Calculated properties

Calculations on a surface Ru atom (bonded to 6 Al and 4 Ru, and to Cl of the adsorbate; level with the adsorbate-free surface's top heavy atom; one of 2 alike) beside reacted SOCl2 (split into OS (on Al and Ru) and 2 × Cl (on Al and Ru)) on bare RuAl(110) surface (coverage 1.00 × 10¹⁴ cm⁻²) with RPBE ΔSCF on r2SCAN+rVV10 geometries (remark: its lab check passed, but had no case like this; other products may be lower) yield a Ru 3d5/2 CLS relative to the substrate component of -0.03 eV.